Computed values

Formula	Symmetry	System	Theory	Remark	Result	measured
rhombohedral SnCdTe2 (11-20)	R-3m	4.4 Å film	WC	-	ionization potential 4.86 eV	-
monoclinic ordered Ge0.4Si0.6 (001)	C2/m	16.0 Å film, hydrogen-capped	DFT-LDA	-	electron affinity 3.98 eV	-
AuCu3-type ScIn3	Pm-3m	neutral O interstitial, 32-atom cell	DFT (PBE)	-	density of states within about 0.4 eV of the Fermi level 0.443 states/eV per atom	-
triclinic Ge5Si7	P1	neutral vacant Ge site (Va_Ge) (site 5 of 5), 24-atom cell	AM05	-	calculated gap between filled and empty levels 0.000 eV	-
trigonal HfSiC2 (11-20)	P3m1	10.1 Å film	DFT (PBEsol)	-	calculated smallest direct gap 1.384 eV	-
2H-aluminium phosphide (10-10)	-	6.7 Å film	hybrid DFT (HSE06)	-	calculated band gap 2.60 eV	bulk AlP (phase not stated): band gap 2.5 eV (rounded value)
B4 magnesia (11-20)	-	13.2 Å film	DFT (PBEsol)	-	calculated smallest direct gap 3.147 eV	bulk MgO (Fm-3m): band gap 7.7 eV (direct, optical)
triclinic GaGe8Si3	P1	far pair	optB86b-vdW	doubtful: it includes the strain energy of another functional's geometry	interaction energy of the pair (negative for attraction) -0.036 eV	-